Simulation summary

* body-centered cubic elemental tantalum, Ge–vacancy pair, lowest-energy state along the hop path: r2SCAN (remark: the same calculation in PBEsol missed its lab check) lowest principal value of the elastic dipole (positive if it expands the crystal) -15.0 eV, middle principal value of the elastic dipole (positive if it expands the crystal) -15.0 eV, highest principal value of the elastic dipole (positive if it expands the crystal) -14.4 eV
* cubic yttrium sesquioxide (Ia-3, cubic), Co on the Y site, lowest-energy structure taken separately for each charge: r2SCAN (remark: the supercell may bias an open shell's anisotropy; not checked against measurements) lowest principal value of the elastic dipole (positive if it expands the crystal) (charge -2, Fermi level at the valence band top) -0.3 eV, middle principal value of the elastic dipole (positive if it expands the crystal) (charge -2, Fermi level at the valence band top) 2.1 eV, highest principal value of the elastic dipole (positive if it expands the crystal) (charge -2, Fermi level at the valence band top) 6.7 eV